## Ir3Y2Ge5 (Ibam, No. 72)
r²SCAN results
number of electrons in occupied 4p states per Ge atom: 2.8
centre of gravity of the occupied Ge 4p states with respect to the Fermi energy: -4.06 eV

## Ga4Ru5Mo (P4/mmm, No. 123)
r²SCAN results
electronic density of states at the Fermi level N(E_F): 0.78 per eV per atom

## MnSb4O6Cl2 (P2_12_12_1, No. 19)
r2SCAN+U results
m_e* along b: 0.79 m0
conduction-band effective mass along a: 0.98 m0
effective electron mass in the c direction: 28 m0

## B2 AgSc
r²SCAN results
volume-normalised absorption cross-section of a small spherical particle in water over 400–700 nm: 27 μm²/μm³
volume-normalised absorption cross-section of a small spherical particle in water over 700–1350 nm: 11 μm²/μm³